[one-shot HSE06 on r2SCAN+rVV10 orbitals and geometries] a free-standing (111) film of 3 cation layers cut from cubic (Fm-3m) ZrO2, bare, held to its symmetry (remark: this method missed its lab check; keeps its phase only while its symmetry is held; the k-mesh can miss a band edge): ionization energy from the bulk VBM averaged over both surfaces = 7.84 eV
[HSE06 on r2SCAN+rVV10 geometries] substrate-free Hf0.5Zr0.5O2 film 4 cation layers thick, cut parallel to the (100) plane of the monoclinic P21/c crystal, alternating Hf/Zr atomic layers, clean surfaces (remark: this method missed its lab check; the k-mesh can miss a band edge): ionization energy from the bulk VBM averaged over both surfaces = 8.58 eV
[one-shot HSE06 on r2SCAN+rVV10 orbitals and geometries] substrate-free HfO2 film 8 cation layers thick, cut parallel to the (011) plane of the monoclinic P21/c crystal, 2 F in place of one O, substitution density 1 per 37 Å² on each surface (remark: this method missed its lab check; the k-mesh can miss a band edge): ionization energy from the bulk VBM averaged over both surfaces = 9.04 eV
[r2SCAN+rVV10] a free-standing (101) film of 4 cation layers cut from anatase (I41/amd) TiO2, 2×1 cell, with 2 H2O taken up on each face per 39 Å² cell (remark: not checked against measurements; sensitive to the arrangement of H; the k-mesh can miss a band edge): VBM depth below the mean vacuum level of the two faces = 6.58 eV, electron affinity referenced to the mean vacuum level of the two surfaces = 3.92 eV, calculated E_gap (counting any surface states) = 2.6 eV